First-principles data

- trigonal CaMg<sub>2</sub>N<sub>2</sub>(0001) on a cubic SiC<sub>2</sub>N<sub>4</sub>(111) substrate: r2SCAN+rVV10 with HSE06 band edges valence band offset (CaMg<sub>2</sub>N<sub>2</sub> relative to SiC<sub>2</sub>N<sub>4</sub>) 2.43 eV, conduction band offset (CaMg<sub>2</sub>N<sub>2</sub> relative to SiC<sub>2</sub>N<sub>4</sub>) 0.174 eV
- cubic GaN(110) on a cubic ZnAl<sub>2</sub>O<sub>4</sub>(110) substrate: r2SCAN+rVV10 with HSE06 band edges valence band offset (GaN relative to ZnAl<sub>2</sub>O<sub>4</sub>) 1.51 eV, conduction band offset (GaN relative to ZnAl<sub>2</sub>O<sub>4</sub>) -1.52 eV
- P21/m TiS3(001) on Fd-3m Ge(111): r2SCAN+rVV10 with HSE06 band edges valence band offset (TiS<sub>3</sub> relative to Ge) -0.366 eV, conduction band offset (TiS<sub>3</sub> relative to Ge) 0.0498 eV
- R-3m RbTbS2(0001) on P-3m1 MgI2(0001): r2SCAN+rVV10 with HSE06 band edges (remark: 4f levels left out) valence band offset (RbTbS<sub>2</sub> relative to MgI<sub>2</sub>) 3.79 eV, conduction band offset (RbTbS<sub>2</sub> relative to MgI<sub>2</sub>) 2.77 eV
- rhombohedral InSe(0001) on a monoclinic SrAl<sub>4</sub>O<sub>7</sub>(100) substrate: r2SCAN+rVV10 with HSE06 band edges valence band offset (InSe relative to SrAl<sub>4</sub>O<sub>7</sub>) 0.861 eV, conduction band offset (InSe relative to SrAl<sub>4</sub>O<sub>7</sub>) -3.61 eV
- antifluorite K<sub>2</sub>Te(110) on a cubic BeS(110) substrate: r2SCAN+rVV10 with HSE06 band edges valence band offset (K<sub>2</sub>Te relative to BeS) 1.06 eV, conduction band offset (K<sub>2</sub>Te relative to BeS) -0.240 eV
- cubic MgAl<sub>2</sub>O<sub>4</sub>(110) on a spinel Co<sub>3</sub>O<sub>4</sub>(110) substrate: r2SCAN+rVV10 with HSE06 band edges valence band offset (MgAl<sub>2</sub>O<sub>4</sub> relative to Co<sub>3</sub>O<sub>4</sub>) -1.82 eV, conduction band offset (MgAl<sub>2</sub>O<sub>4</sub> relative to Co<sub>3</sub>O<sub>4</sub>) 2.25 eV
- rhombohedral BaNiF<sub>6</sub>(10-10) on a cubic Lu<sub>2</sub>Ti<sub>2</sub>O<sub>7</sub>(100) substrate: r2SCAN+rVV10 with HSE06 band edges valence band offset (BaNiF<sub>6</sub> relative to Lu<sub>2</sub>Ti<sub>2</sub>O<sub>7</sub>) -2.24 eV, conduction band offset (BaNiF<sub>6</sub> relative to Lu<sub>2</sub>Ti<sub>2</sub>O<sub>7</sub>) -2.53 eV
- Pnma BeAl2O4(100) on P21/c La2Si2O7(001): r2SCAN+rVV10 with HSE06 band edges valence band offset (BeAl<sub>2</sub>O<sub>4</sub> relative to La<sub>2</sub>Si<sub>2</sub>O<sub>7</sub>) 0.686 eV, conduction band offset (BeAl<sub>2</sub>O<sub>4</sub> relative to La<sub>2</sub>Si<sub>2</sub>O<sub>7</sub>) 2.14 eV
- B1 KI(100) on a monoclinic InTaO<sub>4</sub>(010) substrate: r2SCAN+rVV10 with HSE06 band edges valence band offset (KI relative to InTaO<sub>4</sub>) 0.870 eV, conduction band offset (KI relative to InTaO<sub>4</sub>) 0.222 eV
- orthorhombic RuP<sub>2</sub>(101) on a tetragonal ZrO<sub>2</sub>(001) substrate: r2SCAN+rVV10 with HSE06 band edges valence band offset (RuP<sub>2</sub> relative to ZrO<sub>2</sub>) 3.90 eV, conduction band offset (RuP<sub>2</sub> relative to ZrO<sub>2</sub>) -0.745 eV
- proustite Ag<sub>3</sub>AsS<sub>3</sub>(11-20) on an InSe(0001) (P6<sub>3</sub>/mmc) substrate: r2SCAN+rVV10 with HSE06 band edges valence band offset (Ag<sub>3</sub>AsS<sub>3</sub> relative to InSe) 0.813 eV, conduction band offset (Ag<sub>3</sub>AsS<sub>3</sub> relative to InSe) 1.47 eV
- Cc Cu2SnS3(010) on Fm-3m LiI(110): r2SCAN+rVV10 with HSE06 band edges valence band offset (Cu<sub>2</sub>SnS<sub>3</sub> relative to LiI) 0.657 eV, conduction band offset (Cu<sub>2</sub>SnS<sub>3</sub> relative to LiI) -3.70 eV
- cubic CaF<sub>2</sub>(110) on a cubic Ag<sub>2</sub>O(110) substrate: r2SCAN+rVV10 with HSE06 band edges valence band offset (CaF<sub>2</sub> relative to Ag<sub>2</sub>O) -3.49 eV, conduction band offset (CaF<sub>2</sub> relative to Ag<sub>2</sub>O) 4.97 eV
- orthorhombic Te<sub>2</sub>SO<sub>7</sub>(110) on a rhombohedral KLuS<sub>2</sub>(10-14) substrate: r2SCAN+rVV10 with HSE06 band edges valence band offset (Te<sub>2</sub>SO<sub>7</sub> relative to KLuS<sub>2</sub>) -2.14 eV, conduction band offset (Te<sub>2</sub>SO<sub>7</sub> relative to KLuS<sub>2</sub>) -0.595 eV
- rhombohedral BaGeF<sub>6</sub>(01-12) on a columbite MgNb<sub>2</sub>O<sub>6</sub>(110) substrate, fit 2: r2SCAN+rVV10 with HSE06 band edges valence band offset (BaGeF<sub>6</sub> relative to MgNb<sub>2</sub>O<sub>6</sub>) -2.35 eV, conduction band offset (BaGeF<sub>6</sub> relative to MgNb<sub>2</sub>O<sub>6</sub>) 1.02 eV